Simulation summary

At the DFT (r2SCAN) level, a Ga atom (bonded to 4 O; 3.15 Å from the defect) at an O vacancy (charge +2; the missing O was bonded to 1 Ga and 2 Zn; nearest metals Ga at 2.3 Å, Zn at 2.4 Å, Zn at 2.9 Å, Ga at 2.9 Å and Ga at 3.1 Å) in amorphous gallium-zinc oxide (1:1 Ga:Zn) (remark: not checked against measurements; a learned potential made the glass; without the cell's charged background, about 0.2 eV higher per unit of positive charge; with the core hole its sign may differ) shows a Ga 1s binding energy shift without final-state effects, relative to the Ga average in the defect-free film of 0.46 eV and an initial-state contribution to the Ga 1s binding energy shift, referenced to the same atom with no defect present of 0.27 eV.